Calculated properties

Task: estimate the r²SCAN+SOC result for tetragonal La8SiSb5 [I-4].
Answer: density of states within about 0.4 eV of the Fermi level 0.876 states/eV per atom